Simulation summary

Q: What does harmonic transition-state theory on RPBE//rev-vdW-DF2 give for the reaction SiH3N(CH3)2* → SiH2N(CH3)2* + H* on Si-terminated NiSi2(111) precovered with 8.7 Cl per nm² (1.15 nm² cell) (remark: the surface itself rearranges; the layer rearranges into a higher form than its reference, and a lower one may exist; may be too fast, as any rise to the separated fragments isn't counted; the reactant is unbound in this method, so this means little)?
A: The log₁₀ of the forward rate constant k<sub>f</sub> (s⁻¹) at 200 °C is -12.8, the log₁₀ of the forward rate constant k<sub>f</sub> (s⁻¹) at 300 °C is -8.6 and the log₁₀ of the forward rate constant k<sub>f</sub> (s⁻¹) at 400 °C is -5.6.

Q: What does harmonic transition-state theory on optB88-vdW//rev-vdW-DF2 give for the reaction BH2OC(CH3)(CHC(CH3)(O))* → BHOC(CH3)(CHC(CH3)(O))* + H* on Rh(100) (remark: the same calculation in rev-vdW-DF2 missed its lab check on barriers; a lower, chelated state may have been missed)?
A: The log₁₀ of the forward rate constant k<sub>f</sub> (s⁻¹) at 200 °C is 9.8, the log₁₀ of the forward rate constant k<sub>f</sub> (s⁻¹) at 300 °C is 10.3 and the log₁₀ of the forward rate constant k<sub>f</sub> (s⁻¹) at 400 °C is 10.7.

Q: What does harmonic transition-state theory on rev-vdW-DF2 give for CH<sub>2</sub>CHCH(CH<sub>2</sub>)O* dissociation to CH<sub>2</sub>CCH(CH<sub>2</sub>)O* + H* at the (100) surface of iridium (remark: this method missed its lab check on barriers)?
A: The log₁₀ of the forward rate constant k<sub>f</sub> (s⁻¹) at 200 °C is 9.3, the log₁₀ of the forward rate constant k<sub>f</sub> (s⁻¹) at 300 °C is 10.0, the log₁₀ of the forward rate constant k<sub>f</sub> (s⁻¹) at 400 °C is 10.5 and the log₁₀(k_−1/s⁻¹), reverse step, per site with θ = 1 for each reacting adsorbate, T = 300 °C is 7.7.

Q: What does harmonic transition-state theory on rev-vdW-DF2 give for the reaction Pt(MeCp)(CH3)3* → Pt(MeCp)(CH3)2* + CH3* on Pt(111) (remark: this method missed its lab check on barriers; only an estimate, as no saddle converged)?
A: The log₁₀ of the forward rate constant k<sub>f</sub> (s⁻¹) at 200 °C is 5.7, the log₁₀ of the forward rate constant k<sub>f</sub> (s⁻¹) at 300 °C is 6.8, the log₁₀ of the forward rate constant k<sub>f</sub> (s⁻¹) at 400 °C is 7.6 and the log10 of the reactive uptake coefficient per gas-surface collision at T = 300 °C is -0.1.

Q: What does harmonic transition-state theory on RPBE//rev-vdW-DF2 give for the elementary step CHCHNH<sub>2</sub>* → CHCHNH* + H* at the Co/Si-terminated (110) surface of CoSi<sub>2</sub>?
A: The log₁₀ of the forward rate constant k<sub>f</sub> (s⁻¹) at 200 °C is 6.2, the log₁₀ of the forward rate constant k<sub>f</sub> (s⁻¹) at 300 °C is 7.5, the log₁₀ of the forward rate constant k<sub>f</sub> (s⁻¹) at 400 °C is 8.4 and the log₁₀(k_−1/s⁻¹), reverse step, per site with θ = 1 for each reacting adsorbate, T = 300 °C is 3.0.

Q: What does harmonic transition-state theory on optB88-vdW//rev-vdW-DF2 give for the reaction cyclo[CCHCHCHCH]* → cyclo[CCCHCHCH]* + H* on Mo/N-terminated β-Mo2N(001) (remark: the same calculation in rev-vdW-DF2 missed its lab check on barriers)?
A: The log₁₀ of the forward rate constant k<sub>f</sub> (s⁻¹) at 200 °C is 8.1, the log₁₀ of the forward rate constant k<sub>f</sub> (s⁻¹) at 300 °C is 9.1, the log₁₀ of the forward rate constant k<sub>f</sub> (s⁻¹) at 400 °C is 9.7 and the log₁₀(k_−1/s⁻¹), reverse step, per site with θ = 1 for each reacting adsorbate, T = 300 °C is 7.4.

Q: What does harmonic transition-state theory on RPBE//rev-vdW-DF2 give for decomposition of adsorbed Hf(HF)(NH)F₂ to adsorbed Hf(NH)F₂ and adsorbed HF on Hf/N-terminated HfN(100) (remark: freeing the products takes more than this barrier; no saddle, as the path falls straight to the products; a reactant or product has no intact minimum)?
A: The log₁₀ of the forward rate constant k<sub>f</sub> (s⁻¹) at 200 °C is 13.0, the log₁₀ of the forward rate constant k<sub>f</sub> (s⁻¹) at 300 °C is 13.1 and the log₁₀ of the forward rate constant k<sub>f</sub> (s⁻¹) at 400 °C is 13.1.

Task: estimate the harmonic transition-state theory on optB88-vdW//rev-vdW-DF2 result for surface reaction SiH<sub>3</sub>N(CH<sub>3</sub>)<sub>2</sub>* → N(CH<sub>3</sub>)<sub>2</sub>* + SiH<sub>3</sub>* over Si-terminated tetragonal WSi<sub>2</sub>(112) pre-covered by 14.5 Si atoms per square nanometre (in-plane cell area 1.24 nm²) (remark: the same calculation in rev-vdW-DF2 missed its lab check on clean surfaces' barriers; the search may have missed a lower arrangement of the layer; may be too fast, as any rise to the separated fragments isn't counted).
Answer: log₁₀ of the forward rate constant k<sub>f</sub> (s⁻¹) at 200 °C 7.3, log₁₀ of the forward rate constant k<sub>f</sub> (s⁻¹) at 300 °C 8.3, log₁₀ of the forward rate constant k<sub>f</sub> (s⁻¹) at 400 °C 8.9 and log10 of the reactive uptake coefficient per gas-surface collision at T = 300 °C -0.3

Task: estimate the harmonic transition-state theory on rev-vdW-DF2 result for the reaction Ni(tmeda)Cl* + AlH3Cl* → NiH(tmeda)Cl* + AlH2Cl* on Al-terminated NiAl(100) (tmeda: tetramethylethylenediamine) (remark: this method missed its lab check on barriers).
Answer: log10 of the forward rate constant in site⁻¹ s⁻¹ at 200 °C and unit coverages 12.0, log10 of the forward rate constant in site⁻¹ s⁻¹ at 300 °C and unit coverages 12.1, log10 of the forward rate constant in site⁻¹ s⁻¹ at 400 °C and unit coverages 12.3 and log₁₀(k_−1/s⁻¹), reverse step, per site with θ = 1 for each reacting adsorbate, T = 300 °C 11.1

Q: What does harmonic transition-state theory on optB88-vdW//rev-vdW-DF2 give for the reaction Ru(dmpd)2* → Ru(dmpd)* + dmpd* on Ru(0001) precovered with 1.3 dmpd per nm² (1.59 nm² cell, dmpd: 2,4-dimethylpentadienyl) (remark: the same calculation in rev-vdW-DF2 missed its lab check on clean surfaces' barriers; the saddle is mainly another motion than the bond's breaking; may be too fast, as any rise to the separated fragments isn't counted)?
A: The log₁₀ of the forward rate constant k<sub>f</sub> (s⁻¹) at 200 °C is 2.0, the log₁₀ of the forward rate constant k<sub>f</sub> (s⁻¹) at 300 °C is 4.0 and the log₁₀ of the forward rate constant k<sub>f</sub> (s⁻¹) at 400 °C is 5.3.

Q: What does harmonic transition-state theory on rev-vdW-DF2 give for the reaction Al(N(CH3)2)2Cl* → Al(N(CH3)2)Cl* + N(CH3)2* on Al-terminated D023-ZrAl3(110) (remark: this method missed its lab check on barriers)?
A: The log₁₀ of the forward rate constant k<sub>f</sub> (s⁻¹) at 200 °C is 6.3, the log₁₀ of the forward rate constant k<sub>f</sub> (s⁻¹) at 300 °C is 7.5, the log₁₀ of the forward rate constant k<sub>f</sub> (s⁻¹) at 400 °C is 8.4, the log₁₀(k_−1/s⁻¹), reverse step, per site with θ = 1 for each reacting adsorbate, T = 300 °C is 3.9 and the log10 of the reactive uptake coefficient per gas-surface collision at T = 300 °C is 0.0.

Q: What does harmonic transition-state theory on r2SCAN+rVV10//rev-vdW-DF2 give for the reaction Al(N(CH3)2)3* → Al(N(CH3)2)2* + N(CH3)2* on Al-terminated RuAl(100) precovered with 3.1 N(CH3)2 per nm² (1.61 nm² cell) (remark: the same calculation in rev-vdW-DF2 missed its lab check on clean surfaces' barriers; the layer rearranges into a higher form than its reference, and a lower one may exist; the search may have missed a lower arrangement of the layer; may be too fast, as any rise to the separated fragments isn't counted)?
A: The log₁₀ of the forward rate constant k<sub>f</sub> (s⁻¹) at 200 °C is 2.9, the log₁₀ of the forward rate constant k<sub>f</sub> (s⁻¹) at 300 °C is 4.7 and the log₁₀ of the forward rate constant k<sub>f</sub> (s⁻¹) at 400 °C is 5.9.

Q: What does harmonic transition-state theory on RPBE//rev-vdW-DF2 give for *CH<sub>2</sub>C(CH<sub>2</sub>)NC(CH<sub>2</sub>)N decomposition to *CH<sub>2</sub>C(CH<sub>2</sub>)N + *CH<sub>2</sub>CN over the Ni/Si-terminated (010) facet of NiSi (lattice constants b < a < c) (remark: the surface itself rearranges; the barrier may be too low, as DFT didn't follow the whole path)?
A: The log₁₀ of the forward rate constant k<sub>f</sub> (s⁻¹) at 200 °C is 6.2, the log₁₀ of the forward rate constant k<sub>f</sub> (s⁻¹) at 300 °C is 7.6 and the log₁₀ of the forward rate constant k<sub>f</sub> (s⁻¹) at 400 °C is 8.5.

Task: estimate the harmonic transition-state theory on RPBE//rev-vdW-DF2 result for the reaction Cu(hfac)2* → Cu(hfac)* + hfac* on Al-terminated θ-CuAl2(001) precovered with 10.9 H per nm² (1.83 nm² cell, hfac: hexafluoroacetylacetonate) (remark: the surface itself rearranges; the layer rearranges into a higher form than its reference, and a lower one may exist; it may split as it lands; the saddle has no imaginary mode on a rigid slab; may be too fast, as any rise to the separated fragments isn't counted).
Answer: log₁₀ of the forward rate constant k<sub>f</sub> (s⁻¹) at 200 °C 11.8, log₁₀ of the forward rate constant k<sub>f</sub> (s⁻¹) at 300 °C 11.9 and log₁₀ of the forward rate constant k<sub>f</sub> (s⁻¹) at 400 °C 12.0

Task: estimate the harmonic transition-state theory on RPBE//rev-vdW-DF2 result for the reaction Al(CH3)3* → Al(CH3)2* + CH3* on Al/Rh-terminated RhAl(110) precovered with 3.0 PF3 per nm² (1.01 nm² cell) (remark: a bond is so stretched that an adsorbate may be little more than its pieces; an adsorbed state may be short-lived; the reactant is unbound in this method, so this means little).
Answer: log₁₀ of the forward rate constant k<sub>f</sub> (s⁻¹) at 200 °C 12.3, log₁₀ of the forward rate constant k<sub>f</sub> (s⁻¹) at 300 °C 12.4 and log₁₀ of the forward rate constant k<sub>f</sub> (s⁻¹) at 400 °C 12.4

Task: estimate the harmonic transition-state theory on optB88-vdW//rev-vdW-DF2 result for dissociation of adsorbed CH<sub>3</sub>CH into CH<sub>2</sub>CH* and H* on Al-terminated Ni<sub>2</sub>Al<sub>3</sub>(10-11) (remark: the same calculation in rev-vdW-DF2 missed its lab check on barriers).
Answer: log₁₀ of the forward rate constant k<sub>f</sub> (s⁻¹) at 200 °C 3.0, log₁₀ of the forward rate constant k<sub>f</sub> (s⁻¹) at 300 °C 4.7, log₁₀ of the forward rate constant k<sub>f</sub> (s⁻¹) at 400 °C 6.0 and log₁₀(k_−1/s⁻¹), reverse step, per site with θ = 1 for each reacting adsorbate, T = 300 °C 4.9